DFT results

Compound; Symmetry; System; Functional; Remark; Result
OH-terminated anatase TiO2(001) (4.7 terminal OH nm⁻²); -; "surface Ti atom (bonded to 5 O, and to N of the adsorbate; 1.6 Å below the adsorbate-free surface's top heavy atom) beside intact adsorbed BuNH2, adsorbed at an areal density of 0.78/nm²"; r²SCAN on r²SCAN+rVV10 geometries; "the real surface's full reconstruction is left out; at best metastable, as a reacted form is lower"; "ground-state q_Bader(Ti) 2.31 e; Bader charge of Ti with the core hole (hole charge included) 2.10 e"
bare TiN (100) substrate; -; "surface Ti atom (bonded to 5 N, and to Cl of the adsorbate; level with the adsorbate-free surface's top heavy atom; one of 4 alike) beside intact adsorbed WCl5, adsorbed at an areal density of 0.86/nm²"; r²SCAN on r²SCAN+rVV10 geometries; -; "ground-state q_Bader(Ti) 1.85 e; Bader charge of Ti with the core hole (hole charge included) 1.47 e; site-resolved Ti spin moment in the electronic ground state -0.08 Bohr magnetons; m_spin at the Ti site (core hole present) -0.34 Bohr magnetons"
monoclinic hafnium oxide; P21/c, #14; defect pair of a calcium dopant on a hafnium site and a titanium dopant on a hafnium site, charge -2, atom: Ti with 7 O at 1.78 to 2.56 Å, part of the defect; r2SCAN; -; Ti Bader charge q (ground state) 2.29 e